Simulation summary

Calculations on an unsupported 8-cation-layer ZrO₂ (112) slab cleaved from the tetragonal P42/nmc phase (reference cell for hkl: 3.6 × 3.6 × 5.2 Å, adsorbate loading per face: 1 NH₃ per 37 Å²) with r²SCAN+rVV10 (remark: not checked against measurements; it may have no barrier to the lower form; sensitive to the arrangement of H; only metastable) yield an absolute vacuum-level difference between the two surfaces of 0.14 eV and an ionisation energy change ΔIE from the bare film (bulk band-edge reference, two-face average) of 1.08 eV.